DFT results

At the rev-vdW-DF2 level, the band of the wag of SiH2 bonded to Ge and Si (mixed with the twist of SiH2 bonded to Ge and Si; rock of SiH3 bonded to Si; one mode per cell) at the reacting site after the step Si2H6(g) → Si2H5* + H* (at neighbouring atoms of two dimers in one row (bare Ge and bare Ge)) on bare germanium (001) surface with a 2×1 reconstruction (2.6 nm² cell) (remark: not checked against measurements; the product may have lower forms) shows an infrared intensity per cell for polarization perpendicular to the surface of 15 km/mol.
According to DFT-PBEsol, the band of the antisymmetric Si-Cl stretch of Cl bonded to Si (3 modes per cell) at the reacting site after the step O-H* + Si2Cl6 → O-Si(SiCl3)Cl2* + HCl (SiCl3 = trichlorosilyl) on amorphous InGaZnO₄ with a surface OH density of 6.9 nm⁻² (1.2 nm² cell) (remark: not checked against measurements; one small patch, and a learned potential made the glass; the product may have lower forms; rough, from few k-points) has an absolute IR intensity A per cell (E ∥ surface, both directions summed) of 160 km/mol.
At the DFT-PBEsol level, the band of the antisymmetric C-H stretch of CH3 bonded to C (3 modes per cell) at the reacting site after the step O-H* + GaEt3 → O-GaEt2* + C2H6 on hydroxylated m-HfO₂(1̄11) surface (OH coverage: 2.3 nm⁻² terminal, 2.3 nm⁻² bridging) (1.3 nm² cell) (remark: not checked against measurements; the product may have lower forms; rough, from few k-points) shows an absolute IR intensity A per cell (E ∥ surface, both directions summed) of 63 km/mol.
At the DFT-PBEsol level, the band of the rock of NH2 bonded to Si (the higher in wavenumber of 2 such; one mode per cell) at the reacting site after the step N-H* + Hf(NMe2)4 → N-Hf(NMe2)3* + HNMe2 on a-Si₃N₄ with 4.3 NH₂ sites/nm² and 4.3 NH sites/nm² (1.2 nm² cell) (remark: not checked against measurements; one small patch, and a learned potential made the glass; the product may have lower forms) shows an infrared intensity per cell for polarization perpendicular to the surface of 8.8 km/mol.
At the DFT-PBEsol level, the band of the skeletal bend at CH bonded to two C and Ru (mixed with the bend of CH bonded to two C and Ru; skeletal bend at Ru bonded to two C and 9 Ru; the higher in wavenumber of 2 such; one mode per cell) at the reacting site before the step C5H5* + H* → CpH (earlier: CpH dissociates at a bond to H) on Ru(0001) (clean) (1.0 nm² cell) (remark: not checked against measurements) shows an infrared intensity per cell for polarization perpendicular to the surface of 1.1 km/mol.
At the rev-vdW-DF2 level, the band of the twist of CH2 bonded to C and N (one mode per cell) at the reacting site before the step O-Hf(NEtMe)(OH)2* + H2O → O-Hf(OH)3* + HNEtMe (earlier: Hf(NEtMe)4 binds at O-H and loses NEtMe as HNEtMe, then H2O replaces the grafted group's NEtMe with OH, releasing HNEtMe (twice)) on (101) surface of α-cristobalite SiO₂ with 4.9 Q³ silanols/nm² (1.6 nm² cell) (remark: not checked against measurements) shows an infrared intensity per cell for polarization perpendicular to the surface of 2.7 km/mol.
According to DFT-PBEsol, the band of the wag of NH2 bonded to Al (mixed with the rock of NH2 bonded to Al; Al-N stretch of NH2 bonded to Al; the highest in wavenumber of 4 such; one mode per cell) on AlN(0001), with NH2 on three in four of the top Al atoms and NH3 on the rest (1.0 nm² cell) (remark: not checked against measurements; the slab has an unscreened polarization field) has an infrared intensity per cell for polarization perpendicular to the surface of 9.7 km/mol.
At the r²SCAN+rVV10 level, the band of the symmetric C-H stretch of CH3 bonded to N (2 modes per cell) at the reacting site after the step Si-H* + Hf(NEtMe)4 → Si-Hf(NEtMe)3* + HNEtMe on Si0.5Ge0.5(100)-(2×1), with one H on each dimer atom (1.2 nm² cell) (remark: not checked against measurements; one random arrangement of the alloy; the product may have lower forms) shows an infrared intensity per cell for polarization perpendicular to the surface of 5.7 km/mol.
According to r²SCAN+rVV10, the band of the skeletal bend at N bonded to two C and two Cu (mixed with the rock of CH3 bonded to N; the higher in wavenumber of 2 such; one mode per cell) at the reacting site after the step SiMe3(NMe2) → SiMe3* + NMe2* on Cu(111) (clean) (0.9 nm² cell) (remark: not checked against measurements; the product may have lower forms) has an infrared intensity per cell for polarization perpendicular to the surface of 0.2 km/mol.
According to rev-vdW-DF2, the band of the C-C stretch of CH bonded to two C and Co (the lower in wavenumber of 2 such; one mode per cell) at the reacting site after the step CoCp(CO)2 → Co(C5H5)(CO)* + CO* on bare Mo(110) (1.1 nm² cell) (remark: not checked against measurements; the product may have lower forms) has an infrared intensity per cell for polarization perpendicular to the surface of 1.0 km/mol.
At the r²SCAN+rVV10 level, the band of the rock of CH3 bonded to Si (mixed with the rock of CH3 bonded to Si and W; the higher in wavenumber of 2 such; one mode per cell) at the reacting site after the step SiMe3(NMe2) → SiMe3* + NMe2* on W(110) (clean) (1.1 nm² cell) (remark: not checked against measurements; the product may have lower forms) shows an infrared intensity per cell for polarization perpendicular to the surface of 0.1 km/mol.
According to r²SCAN+rVV10, the band of the antisymmetric deformation of GeH3 bonded to Ge (mixed with the antisymmetric deformation of GeH3 bonded to Si; 2 modes per cell) at the reacting site after the step Ge2H6(g) → GeH3* + GeH3* (at the two atoms of one dimer (bare Si and bare Ge)) on otherwise H-covered Si(001)-2×1 (2.4 nm² cell) (remark: not checked against measurements; the product may have lower forms) has an infrared intensity per cell for polarization perpendicular to the surface of 1.6 km/mol.
According to rev-vdW-DF2, the band of the Hf-Cl stretch of Cl bonded to Hf (mixed with the Cu-O stretch of O bonded to three Cu and Hf; one mode per cell) at the reacting site after the step HfCl4 → HfCl3* + Cl* on bare Cu2O(111) (1.2 nm² cell) (remark: not checked against measurements; another termination may be more stable; the product may have lower forms; less sure, as it couples to atoms that were held) has an infrared intensity per cell for polarization perpendicular to the surface of 25 km/mol.
According to rev-vdW-DF2, the band of the O-H stretch of hydrogen-bonded OH bonded to Hf and Si (the lower in wavenumber of 2 such; one mode per cell) at the reacting site after the step O-H* + Hf(NMe2)4 → O-Hf(NMe2)3* + HNMe2 on (0001) face of 4H-SiC with each surface silicon capped by a single OH group (1.0 nm² cell) (remark: not checked against measurements; an idealized termination; the product may have lower forms) has an infrared intensity per cell for polarization perpendicular to the surface of 0.2 km/mol.
According to DFT-PBEsol, the band of the scissor of CH2 bonded to C and Zn (one mode per cell) at the reacting site after the step ZnEt2 → ZnEt* + Et* on bare Rh(111) (1.0 nm² cell) (remark: not checked against measurements; the product may have lower forms) has an infrared intensity per cell for polarization perpendicular to the surface of 0.1 km/mol.
At the r²SCAN+rVV10 level, the band of the bend of CH bonded to two C and Pt (mixed with the bend of CH bonded to two C, Ir and Pt; the 2nd highest in wavenumber of 6 such; one mode per cell) at the reacting site after the step Pt(MeCp)Me3 → C9H15Pt* + H* (Pt(MeCp)Me3 dissociates at a C-H bond of the ring's methyl) on Ir(111), with a quarter layer of O in fcc hollows (2×2) (1.0 nm² cell) (remark: not checked against measurements; the product may have lower forms) shows an infrared intensity per cell for polarization perpendicular to the surface of 0.0 km/mol.
According to rev-vdW-DF2, the band of the O-H stretch of weakly hydrogen-bonded OH bonded to three La (the higher in wavenumber of 2 such; 2 modes per cell) at the reacting site after the step O-H* + HfCl4 → O-HfCl3* + HCl on hydroxylated hexagonal La₂O₃(0001) surface with 10.0 OH/nm² (1.2 nm² cell) (remark: not checked against measurements; one of several forms of this termination; the product may have lower forms) has an infrared intensity per cell for polarization perpendicular to the surface of 46 km/mol.
According to DFT-PBEsol, the band of the antisymmetric C-H stretch of CH3 bonded to N (mixed with the symmetric C-H stretch of CH3 bonded to N; the 3rd highest in wavenumber of 3 such; one mode per cell) at the reacting site after the step Hf(NMe2)4 → Hf(NMe2)3* + NMe2* on bare GaN(10-10) (1.0 nm² cell) (remark: not checked against measurements; the product may have lower forms; rough, from few k-points) has an absolute IR intensity A per cell (E ∥ surface, both directions summed) of 15 km/mol.
According to r²SCAN+rVV10, the band of the C-C stretch of CH2 bonded to C and Si (mixed with the C-C stretch of CH3 bonded to C; rock of CH3 bonded to C; the lower in wavenumber of 2 such; one mode per cell) at the reacting site after the step O-H* + Si(nPr)Cl3 → O-Si(nPr)Cl2* + HCl on hydroxylated α-Al2O3(0001), with 15.3 bridging OH per nm² (1.4 nm² cell) (remark: not checked against measurements; the product may have lower forms) has an infrared intensity per cell for polarization perpendicular to the surface of 13 km/mol.